Simulation summary

Calculations on HfO2-ZrO2-SiO2 glass (molar ratio 61:24:15) with r2SCAN+rVV10 (remark: a learned potential made the glass) yield a material density of 7.581 g/cm^3, a Young's modulus E of 139 GPa, an average cation coordination of 6.07, an average bond length of 2.064 angstrom and a formation energy relative to the pure elements of -3.59 eV/atom. Calculations on amorphous Al95Sr5 oxynitride with 33% N with r2SCAN+rVV10 (remark: a learned potential made the glass) yield a material density of 3.185 g/cm^3, a Young's modulus E of 173 GPa, an average cation coordination of 4.36, an average bond length of 1.901 angstrom and a formation energy relative to the pure elements of -2.56 eV/atom. Calculations on SnO2–ZnO–Al2O3–Ga2O3 glass (82.4 mol% SnO2, 10.7 mol% ZnO, 4.3 mol% Al2O3, 2.7 mol% Ga2O3) with r2SCAN+rVV10 (remark: a learned potential made the glass) yield a material density of 6.225 g/cm^3, a Young's modulus E of 125 GPa, an average cation coordination of 5.62, an average bond length of 2.042 angstrom and a formation energy relative to the pure elements of -1.85 eV/atom. With DFT (r2SCAN), we obtain for Co55Ti10B35 glass (at.%) (remark: a learned potential made the glass) a material density of 7.338 g/cm^3, a mean coordination number of 11.6, an average bond length of 2.355 angstrom and a formation energy relative to the pure elements of -0.165 eV/atom. With r2SCAN+rVV10, we obtain for Ge29Sb22Se49 glass (at.%) (remark: a learned potential made the glass) a material density of 4.971 g/cm^3, a Young's modulus E of 24.8 GPa, a mean coordination number of 2.85, an average bond length of 2.549 angstrom and a formation energy relative to the pure elements of -0.115 eV/atom. Calculations on amorphous Hf88Mg12 oxide with r2SCAN+rVV10 (remark: a learned potential made the glass) yield a material density of 8.929 g/cm^3, a Young's modulus E of 146 GPa, an average cation coordination of 6.17, an average bond length of 2.098 angstrom and a formation energy relative to the pure elements of -3.66 eV/atom. Calculations on Ni82Mo6N12 glass (at.%) with DFT (r2SCAN) (remark: a learned potential made the glass) yield a material density of 8.600 g/cm^3, a mean coordination number of 11.3, an average bond length of 2.459 angstrom and a formation energy relative to the pure elements of 0.133 eV/atom. With r2SCAN+rVV10, we obtain for ZrO2–Y2O3–Al2O3 glass (66.7 mol% ZrO2, 20.7 mol% Y2O3, 12.7 mol% Al2O3) (remark: a learned potential made the glass) a material density of 5.014 g/cm^3, a Young's modulus E of 131 GPa, an average cation coordination of 6.09, an average bond length of 2.145 angstrom and a formation energy relative to the pure elements of -3.65 eV/atom. Calculations on ZnO–Ga2O3–SnO2–SiO2 glass (48 mol% ZnO, 14.3 mol% Ga2O3, 24 mol% SnO2, 13.7 mol% SiO2) with r2SCAN+rVV10 (remark: a learned potential made the glass) yield a material density of 5.249 g/cm^3, a Young's modulus E of 91.5 GPa, an average cation coordination of 4.62, an average bond length of 1.945 angstrom and a formation energy relative to the pure elements of -1.92 eV/atom. Calculations on HfO2–ZrO2–Y2O3 glass (55.9 mol% HfO2, 32.4 mol% ZrO2, 11.7 mol% Y2O3) with r2SCAN+rVV10 (remark: a learned potential made the glass) yield a material density of 7.379 g/cm^3, a Young's modulus E of 140 GPa, an average cation coordination of 6.41, an average bond length of 2.155 angstrom and a formation energy relative to the pure elements of -3.75 eV/atom. Calculations on SnO2–In2O3–SiO2 glass (45.2 mol% SnO2, 19 mol% In2O3, 35.7 mol% SiO2) with r2SCAN+rVV10 (remark: a learned potential made the glass) yield a material density of 5.358 g/cm^3, a Young's modulus E of 92.5 GPa, an average cation coordination of 5.13, an average bond length of 1.993 angstrom and a formation energy relative to the pure elements of -2.11 eV/atom. Calculations on La2O3–ZrO2–Al2O3–HfO2 glass (22.7 mol% La2O3, 41.1 mol% ZrO2, 19.1 mol% Al2O3, 17 mol% HfO2) with r2SCAN+rVV10 (remark: a learned potential made the glass) yield a material density of 5.705 g/cm^3, a Young's modulus E of 113 GPa, an average cation coordination of 6.00, an average bond length of 2.204 angstrom and a formation energy relative to the pure elements of -3.61 eV/atom. Calculations on Zr0.72Hf0.19Al0.09O0.98N0.65 glass with r2SCAN+rVV10 (remark: a learned potential made the glass) yield a material density of 6.297 g/cm^3, a Young's modulus E of 159 GPa, an average cation coordination of 5.90, an average bond length of 2.130 angstrom and a formation energy relative to the pure elements of -2.79 eV/atom. Calculations on amorphous Fe66B18Zr16 with DFT (r2SCAN) (remark: a learned potential made the glass) yield a material density of 7.160 g/cm^3, a mean coordination number of 11.9, an average bond length of 2.587 angstrom and a formation energy relative to the pure elements of -0.0200 eV/atom. Calculations on amorphous Ge40As20P9Te31 with r2SCAN+rVV10 (remark: a learned potential made the glass) yield a material density of 5.153 g/cm^3, a Young's modulus E of 33.1 GPa, a mean coordination number of 3.09, an average bond length of 2.572 angstrom and a formation energy relative to the pure elements of 0.0926 eV/atom. With r2SCAN+rVV10, we obtain for SiO2–MgO glass (71 mol% SiO2, 29 mol% MgO) (remark: a learned potential made the glass) a material density of 2.524 g/cm^3, a Young's modulus E of 78.8 GPa, an average cation coordination of 4.17, an average bond length of 1.747 angstrom and a formation energy relative to the pure elements of -2.96 eV/atom. With r2SCAN+rVV10, we obtain for Ta2O5–HfO2–Sc2O3 glass (45.8 mol% Ta2O5, 47.3 mol% HfO2, 6.9 mol% Sc2O3) (remark: a learned potential made the glass) a material density of 7.815 g/cm^3, a Young's modulus E of 106 GPa, an average cation coordination of 5.90, an average bond length of 2.025 angstrom and a formation energy relative to the pure elements of -3.27 eV/atom. With r2SCAN+rVV10, we obtain for HfO2–GeO2–Nb2O5–SiO2 glass (54.3 mol% HfO2, 29.3 mol% GeO2, 8.7 mol% Nb2O5, 7.6 mol% SiO2) (remark: a learned potential made the glass) a material density of 6.486 g/cm^3, a Young's modulus E of 91.8 GPa, an average cation coordination of 5.48, an average bond length of 1.987 angstrom and a formation energy relative to the pure elements of -2.97 eV/atom. With r2SCAN+rVV10, we obtain for amorphous La35Te65 oxide (remark: a learned potential made the glass) a material density of 5.515 g/cm^3, a Young's modulus E of 40.6 GPa, an average cation coordination of 4.98, an average bond length of 2.240 angstrom and a formation energy relative to the pure elements of -2.01 eV/atom. With a learned potential, we obtain for Ge18Te11.5S70.5 glass (at.%) a mass density ρm of 2.786 g/cm^3, a number density (ρN) of 33.34 atoms/nm³ and a mean coordination number of 2.377. With r2SCAN+rVV10, we obtain for amorphous Si68Ca25K7 oxide (remark: a learned potential made the glass) a material density of 2.496 g/cm^3, a Young's modulus E of 62.8 GPa, an average cation coordination of 4.63, an average bond length of 1.977 angstrom and a formation energy relative to the pure elements of -3.05 eV/atom. Calculations on amorphous Hf53Si24Nb23 oxide with r2SCAN+rVV10 (remark: a learned potential made the glass) yield a material density of 6.304 g/cm^3, a Young's modulus E of 97.5 GPa, an average cation coordination of 5.53, an average bond length of 1.983 angstrom and a formation energy relative to the pure elements of -3.30 eV/atom. Calculations on Co71Cu9Si9B11 glass (at.%) with DFT (r2SCAN) (remark: a learned potential made the glass) yield a material density of 8.173 g/cm^3, a mean coordination number of 12.2, an average bond length of 2.450 angstrom and a formation energy relative to the pure elements of 0.0307 eV/atom. Calculations on Si0.65Ta0.29Y0.06O1.93N0.12 glass with a learned potential yield a mass density ρm of 3.842 g/cm^3, a number density (ρN) of 65.00 atoms/nm³ and a mean coordination of the cations of 4.442. With r2SCAN+rVV10, we obtain for SnO2–ZnO–ZrO2 glass (47 mol% SnO2, 30 mol% ZnO, 23 mol% ZrO2) (remark: a learned potential made the glass) a material density of 6.102 g/cm^3, a Young's modulus E of 123 GPa, an average cation coordination of 5.63, an average bond length of 2.072 angstrom and a formation energy relative to the pure elements of -2.20 eV/atom. Calculations on Ti68Ni32 glass (at.%) with DFT (r2SCAN) (remark: a learned potential made the glass) yield a material density of 5.732 g/cm^3, a mean coordination number of 12.4, an average bond length of 2.770 angstrom and a formation energy relative to the pure elements of -0.168 eV/atom. Calculations on SiO2–Al2O3–HfO2 glass (47.3 mol% SiO2, 18.3 mol% Al2O3, 34.3 mol% HfO2) with r2SCAN+rVV10 (remark: a learned potential made the glass) yield a material density of 4.585 g/cm^3, a Young's modulus E of 100 GPa, an average cation coordination of 4.74, an average bond length of 1.853 angstrom and a formation energy relative to the pure elements of -3.22 eV/atom. With r2SCAN+rVV10, we obtain for Si0.83Sr0.17O0.45N0.92 glass (remark: a learned potential made the glass) a material density of 3.148 g/cm^3, a Young's modulus E of 139 GPa, an average cation coordination of 4.42, an average bond length of 1.966 angstrom and a formation energy relative to the pure elements of -1.73 eV/atom. With r2SCAN+rVV10, we obtain for Ge5Sb17Se78 glass (at.%) (remark: a learned potential made the glass) a material density of 4.638 g/cm^3, a Young's modulus E of 13.8 GPa, an average bond length of 2.490 angstrom and a formation energy relative to the pure elements of -0.0554 eV/atom. With r2SCAN+rVV10, we obtain for Si0.56Al0.44O0.91N0.58 glass (remark: a learned potential made the glass) a material density of 2.894 g/cm^3, a Young's modulus E of 159 GPa, an average cation coordination of 4.14, an average bond length of 1.756 angstrom and a formation energy relative to the pure elements of -2.26 eV/atom. With r2SCAN+rVV10, we obtain for Ge41Te27Se32 glass (at.%) (remark: a learned potential made the glass) a material density of 4.993 g/cm^3, a Young's modulus E of 25.2 GPa, a mean coordination number of 2.78, an average bond length of 2.533 angstrom and a formation energy relative to the pure elements of -0.0704 eV/atom. Calculations on HfO2–Y2O3 glass (81.7 mol% HfO2, 18.3 mol% Y2O3) with r2SCAN+rVV10 (remark: a learned potential made the glass) yield a material density of 8.374 g/cm^3, a Young's modulus E of 146 GPa, an average cation coordination of 6.58, an average bond length of 2.178 angstrom and a formation energy relative to the pure elements of -3.80 eV/atom.